When MeOH adsorbed on fluorinated hexagonal La2O3(0001), with 15.0 F per nm² (adsorbed without dissociation, 0.83/nm²) is calculated with r2SCAN+rVV10 (remark: one of several forms of this termination; the surface is metastable, as it has a lower form; a bond of the surface opens), the net Bader charge of the adsorbate is 0.04 e and the vacuum energy level shift on adsorption is -0.77 eV.

We ran rev-vdW-DF2 on the NH3 adsorbate on Ru(10-15) precovered with acetylacetonate (acac) at an areal density of 1.8 nm⁻² (1.69 nm² cell, acac: acetylacetonate) and found that its net Bader charge of the adsorbate is 0.15 e, its Δφ on adsorption is -0.01 eV and its maximum harmonic vibrational wavenumber of the adsorbate is 3453 1/cm.

When HNMe2 adsorbed on Pt(111), with a quarter layer of O in fcc hollows (2×2) (adsorbed without dissociation, 0.94/nm²) is calculated with r2SCAN+rVV10, the net Bader charge of the adsorbate is 0.30 e and the ΔΦ is -1.22 eV.

We ran rev-vdW-DF2 on SiCl on Ru/Si-terminated CsCl-type RuSi(110) precovered with 14.4 Si atoms per square nanometre (surface cell area 0.97 nm²) (remark: the surface itself rearranges; an adsorbed state may be short-lived) and found that its net Bader charge of the adsorbate is 0.00 e, its Δφ on adsorption is 0.27 eV and its maximum harmonic vibrational wavenumber of the adsorbate is 534 1/cm.

When Al(C2H5)3 on Al-terminated Al3Ti(110) with 12.9 F atoms per nm² preadsorbed (surface cell area 1.4 nm²) is calculated with rev-vdW-DF2 (remark: the surface itself rearranges; the search may have missed a lower arrangement of the layer; may include a further rebuilding of the surface), the net Bader charge of the adsorbate is 0.09 e, the Δφ on adsorption is 0.02 eV and the maximum harmonic vibrational wavenumber of the adsorbate is 3033 1/cm.

We ran rev-vdW-DF2 on CH3 adsorbed on Rh(111) precovered with 11.9 O per nm² (1.01 nm² cell) and found that its net Bader charge of the adsorbate is 0.01 e, its Δφ on adsorption is -0.31 eV and its maximum harmonic vibrational wavenumber of the adsorbate is 3061 1/cm.

When SiH2Cl2 on amidinate-precovered (1.3 iPr-amd nm⁻²) Si-terminated CoSi2(111) (1.49 nm² cell, iPr-amd: N,N'-diisopropylacetamidinate) is calculated with rev-vdW-DF2, the net Bader charge of the adsorbate is -0.02 e, the Δφ on adsorption is 0.05 eV and the maximum harmonic vibrational wavenumber of the adsorbate is 2213 1/cm.

We ran r2SCAN+rVV10 on H2O2 adsorbed on fluorinated anatase TiO2(101), with 5.2 terminal F and 5.2 bridging F per nm² (adsorbed without dissociation, 0.86/nm²) and found that its net Bader charge of the adsorbate is 0.09 e and its vacuum energy level shift on adsorption is -0.37 eV.

We ran rev-vdW-DF2 on HfCp2(NH)Cl2 adsorbed on Hf/N-terminated HfN(100) and found that its net Bader charge of the adsorbate is -1.47 e, its adsorption-induced work function change at a coverage of one adsorbate per 1.54 nm² is 0.07 eV and its maximum harmonic vibrational wavenumber of the adsorbate is 3385 1/cm.

When Si-terminated NbSi2(10-12) with 13.7 Si per nm² preadsorbed plus adsorbed atomic I (surface cell area 1.53 nm²) is calculated with rev-vdW-DF2 (remark: the surface itself rearranges; the layer has a lower arrangement that the search missed), the net Bader charge of the adsorbate is -0.47 e, the Δφ on adsorption is 0.21 eV and the maximum harmonic vibrational wavenumber of the adsorbate is 138 1/cm.

When Al(CH3)2Cl adsorbed on the Cl-precovered (8.6 nm⁻²), Al/Sc-terminated Al3Sc(111) surface (surface cell area 1.16 nm²) is calculated with rev-vdW-DF2 (remark: an adsorbed state may be short-lived), the net Bader charge of the adsorbate is 0.01 e, the Δφ on adsorption is 0.06 eV and the maximum harmonic vibrational wavenumber of the adsorbate is 3023 1/cm.

When atomic I adsorbed on Si-terminated TaSi2(10-12) precovered with 7.9 Si per nm² (1.53 nm² cell) is calculated with rev-vdW-DF2 (remark: the surface itself rearranges), the net Bader charge of the adsorbate is -0.46 e, the Δφ on adsorption is 0.10 eV and the maximum harmonic vibrational wavenumber of the adsorbate is 144 1/cm.

When GeH4 on fluorinated rutile SnO2(110) (4.7 terminal F and 4.7 bridging F per nm²) (adsorbed without dissociation, 0.78/nm²) is calculated with r2SCAN+rVV10 (remark: at best metastable, as a reacted form is lower in r2SCAN+rVV10), the net Bader charge of the adsorbate is 0.04 e and the vacuum energy level shift on adsorption is -0.12 eV.

We ran r2SCAN+rVV10 on ZrCl4 adsorbed on hydroxylated tetragonal SrTiO3(001), SrO-ended, with 3.3 OH that bridge two Sr and 3.3 lattice OH per nm² (coverage 0.83 per nm², intact) (remark: the real surface's reconstruction is left out; the surface is metastable, as it has a lower form; a bond of the surface opens) and found that its net Bader charge of the adsorbate is -0.39 e and its vacuum energy level shift on adsorption is 2.42 eV.

When adsorbed atomic I on Si-terminated, (112)-oriented tetragonal WSi2 predosed with Cl to a coverage of 8.0 × 10¹⁴ atoms/cm² (surface cell area 1.24 nm²) is calculated with rev-vdW-DF2 (remark: the surface itself rearranges; the layer rearranges into a higher form than its reference, and a lower one may exist; the layer has a lower arrangement that the search missed; may include a further rebuilding of the surface), the net Bader charge of the adsorbate is -0.27 e, the Δφ on adsorption is -0.19 eV and the maximum harmonic vibrational wavenumber of the adsorbate is 139 1/cm.

We ran rev-vdW-DF2 on SiH2I on Si-terminated Mo3Si(110) with 7.4 Br atoms per nm² preadsorbed (surface cell area 1.35 nm²) (remark: the layer rearranges into a higher form than its reference, and a lower one may exist) and found that its net Bader charge of the adsorbate is -0.06 e, its Δφ on adsorption is -0.03 eV and its maximum harmonic vibrational wavenumber of the adsorbate is 2204 1/cm.